We ran r²SCAN+D4 on a neutral C interstitial defect in Ag (supercell size: 27 atoms, reference: pure elements) (remark: doubtful: it includes the strain energy of another functional's geometry) and found that its formation energy is 3.9 eV.

When NbO$_{4}$Ti (100) [I-4m2, no. 119] (slab thickness = 5.9 Å) is calculated with WC, the work function is 3.7 eV.

When a neutral H interstitial defect in MoN$_{2}$Ta [P3m1, no. 156] (supercell size: 32 atoms, reference: pure elements) is calculated with PET-OMat-S (machine-learned potential), the formation energy is 1.8 eV.

When Cu on the Pb site (site 3 of 3) in Pb$_{6}$S$_{5}$Se [P-3m1, no. 164] (5.56% Cu-doped) is calculated with GGA-PBE (remark: doubtful), the net spin magnetic moment per cell is 0.158 Bohr magnetons and the highest spin moment of any atom is 0.025 Bohr magnetons.

When ordered PbSe$_{0.5}$Te$_{0.5}$ (11-20) [R-3m, no. 166] (slab thickness = 4.4 Å) is calculated with GGA-PBEsol, the specific surface energy is 0.3 J/m².

We ran PW91 on IrRu (11-20) [P-6m2, no. 187] (slab thickness = 8.1 Å) (remark: doubtful: it includes the strain energy of another functional's geometry) and found that its specific surface energy is 3.5 J/m².

When SrSnO2 [P21/m] is calculated with GLLB-SC, the theoretical bandgap is 3.7 eV.

When H on the O site in Cr$_{2}$O$_{4}$Zn [I4$_{1}$/amd, no. 141] (1 in every 16 substituted) is calculated with GGA-PBEsol (remark: doubtful: it includes the strain energy of another functional's geometry), the substitution energy E$_{sub}$ is 4.6 eV.

We ran GGA-PBE on Se$_{7}$Te [Pm-3m, no. 221] and found that its theoretical bandgap is 0.0 eV.

When a sheet of Bi$_{2}$SSe$_{2}$ [R-3m, no. 166] (1L) is calculated with DFT-LDA, the ionization potential (IP) is 6.2 eV.

When Li on the Cu site in Al$_{6}$CuIrMo [Cm, no. 8] (1 in every 4 substituted) is calculated with GGA-PBE (remark: doubtful: it includes the strain energy of another functional's geometry), the substitution energy E$_{sub}$ is 1.2 eV.

We ran GGA-PBEsol on zincblende CdO (110) (slab thickness = 7.2 Å) (remark: doubtful) and found that its shortest interatomic distance is 2.070 angstrom.